Computed values

DD-r²SCAN run on monoclinic hafnia, Nb–vacancy defect pair (Nb_Hf–V_O), O sublattice position coordinated by 3 Hf atoms, mean separation 2.08 Å, total spin magnetization 1 μB (charge state -2), 2 μB (charge state -3), metastable state of the -2 defect (remark: a lower electronic state was found; the spin is unsure) finished: ΔQ (-2/-3) = 2.44 amu^½ Å, maximum ionic displacement between the -2 and -3 charge states = 0.14 Å